Task: estimate the r2SCAN+rVV10 result for non-crystalline Si–N (50 at.% Si and 50 at.% N, density 2.854 g/cm³) (remark: a learned potential made the glass; this method failed its lab check; its conductivities tend to be low).
Answer: κ_AF at 100 K 0.492 W m-1 K-1, κ_AF at 150 K 0.780 W m-1 K-1, κ_AF at 200 K 0.994 W m-1 K-1, κ_AF at 250 K 1.15 W m-1 K-1, κ_AF at 400 K 1.40 W m-1 K-1 and κ_AF at 500 K 1.48 W m-1 K-1

Task: estimate the r2SCAN+rVV10 result for non-crystalline B47C7N46 (density 3.114 g/cm³) (remark: a learned potential made the glass; the glass is under strong stress; this method failed its lab check; its conductivities tend to be low).
Answer: κ_AF at 100 K 0.486 W m-1 K-1, κ_AF at 150 K 0.942 W m-1 K-1, κ_AF at 200 K 1.43 W m-1 K-1, κ_AF at 250 K 1.87 W m-1 K-1, κ_AF at 400 K 2.84 W m-1 K-1 and κ_AF at 500 K 3.23 W m-1 K-1

Q: What does r2SCAN+rVV10 give for non-crystalline In0.64Si0.2Zn0.16O1.52 (remark: a learned potential made the glass; this method failed its lab check; its conductivities tend to be low)?
A: The κ_AF at 100 K is 0.406 W m-1 K-1, the κ_AF at 150 K is 0.522 W m-1 K-1, the κ_AF at 200 K is 0.598 W m-1 K-1, the κ_AF at 250 K is 0.650 W m-1 K-1, the κ_AF at 400 K is 0.731 W m-1 K-1 and the κ_AF at 500 K is 0.756 W m-1 K-1.

Task: estimate the r2SCAN+rVV10 result for amorphous In88Sn12 oxide (remark: a learned potential made the glass; this method failed its lab check; its conductivities tend to be low).
Answer: κ_AF at 100 K 0.445 W m-1 K-1, κ_AF at 150 K 0.582 W m-1 K-1, κ_AF at 200 K 0.676 W m-1 K-1, κ_AF at 250 K 0.741 W m-1 K-1, κ_AF at 400 K 0.838 W m-1 K-1 and κ_AF at 500 K 0.866 W m-1 K-1